BLYP run on gold, film with its surfaces parallel to the (111) planes, about 12 Å thick finished: calculated electronic band gap = 0.0 eV
MACE-MPA-0 (machine-learned potential) run on Fe3NiB2 (iron nickel boride) in Fmm2, (110) facet, 3.5 Å film finished: surface energy = 2.5 J/m²